Simulation summary

Task: estimate the HSE06+D3(BJ)//r²SCAN+rVV10 result for a 6-atom Mn cluster on bare wurtzite ZnO(10-10) (unreacted with the surface) (remark: the same calculation in r2SCAN+rVV10 missed its lab check; a larger cell may hold a lower, longer shape; the program warned about an electronic state; the flat form isn't level).
Answer: energy of the heaped or upright form less the flat-lying form 0.10 eV

Task: estimate the r²SCAN+rVV10 result for a supported Zn_2 cluster on bare RuAl(110) (unreacted adsorbed state) (remark: this method missed its lab check; the program warned about an electronic state; the slab's magnetism may be an artefact).
Answer: energy of the heaped or upright form less the flat-lying form 1.66 eV

Task: estimate the DFT-PBEsol result for a 5-atom Co cluster on bare monoclinic ZrO2(-111) (unreacted with the surface) (remark: the same calculation in r2SCAN+rVV10 missed its lab check; the flat form isn't level).
Answer: energy of the heaped or upright form less the flat-lying form -0.22 eV

Task: estimate the r²SCAN+rVV10 result for a supported Sb_6 cluster on bare TiC(100) (unreacted adsorbed state) (remark: this method missed its lab check; a larger cell may hold a lower, longer shape).
Answer: energy of the heaped or upright form less the flat-lying form 1.04 eV

Q: What does DFT-PBEsol give for a cluster of 6 magnesium atoms on hydroxylated monoclinic HfO2(-111) with terminal and bridging OH densities of 2.3 and 2.3 per nm² (unreacted adsorbed state) (remark: the same calculation in r2SCAN+rVV10 missed its lab check; the flat form isn't level)?
A: The energy of the heaped or upright form less the flat-lying form is -0.37 eV.

Task: estimate the r²SCAN+rVV10 result for a 3-atom Ir cluster on bare monoclinic WO3(001) (unreacted with the surface) (remark: this method missed its lab check).
Answer: energy of the heaped or upright form less the flat-lying form 0.72 eV

Q: What does RPBE give for Pt_3 on θ-TaN(0001) terminated by 1 ML NH at the next N sites (unreacted adsorbed state) (remark: the same calculation in r2SCAN+rVV10 missed its lab check; another search's cluster is lower in this method; rests on an intact structure that is metastable against reacting with the surface; an idealized termination)?
A: The energy of the heaped or upright form less the flat-lying form is -0.85 eV.

Q: What does r²SCAN+rVV10 give for a supported Fe_6 cluster on bare TaC(100) (unreacted adsorbed state) (remark: this method missed its lab check; a larger cell may hold a lower, longer shape)?
A: The energy of the heaped or upright form less the flat-lying form is 0.16 eV.

Q: What does HSE06+D3(BJ)//r²SCAN+rVV10 give for the Re cluster of 4 atoms on β-Si3N4(10-10) carrying 4.5 NH2/nm² and 4.5 NH/nm² (unreacted adsorbed state) (remark: the same calculation in r2SCAN+rVV10 missed its lab check; may include a change of the surface itself; rests on an intact structure that is metastable against reacting with the surface)?
A: The energy of the heaped or upright form less the flat-lying form is -0.78 eV.